Compound & Symmetry & Method & Result \\
\hline
HgSrAs$_2$O$_7$ & No. 2 & r²SCAN shifted to the HSE06 gap & photon energy at which the direct absorption coefficient reaches 1 μm⁻¹ 4.05 eV; computed absorption onset energy minus bandgap 0.85 eV; photon energy at which the direct absorption coefficient reaches 10 μm⁻¹ 4.76 eV; α$_{dir}$(589 nm) 0.00 per μm; ideal solar conversion efficiency of a 0.5 micron thick PV cell without phonon-assisted absorption 0.5 % \\
Nb$_2$TiS$_4$ & No. 12 & DFT (r2SCAN) & mean Bader charge on titanium atoms 1.63 e; mean Bader charge on niobium atoms 1.43 e; mean Bader charge on sulfur atoms -1.12 e \\